DFT results

Q: What does r2SCAN+U+rVV10 give for RhMoO₆H₆ (R3, no. 146)?
A: The calculated smallest direct gap is 2.65 eV.